Computed values

MgScSn2 (P4/mmm) by HSE => lowest optical phonon at the zone centre (negative if imaginary) 97.96 cm⁻¹
tetragonal LiNi2P2 (lithium nickel phosphide) (I4/mmm, No. 139), biaxially strained by +4.5% in the (001) plane by HSE => lowest optical phonon at the zone centre (negative if imaginary) 116.2 cm⁻¹
orthorhombic Nb (Fddd, No. 70), biaxially strained by -0.75% in the (010) plane by GFN1-xTB (tight binding) (remark: doubtful: it relaxed to a cell whose proportions differ from the given one's by over 8%) => lowest optical phonon at the zone centre (negative if imaginary) 57.06 cm⁻¹
LiSnAs (R-3m), -2% biaxial strain in the (10-10) plane by GGA-PBEsol => lowest optical phonon at the zone centre (negative if imaginary) 65.15 cm⁻¹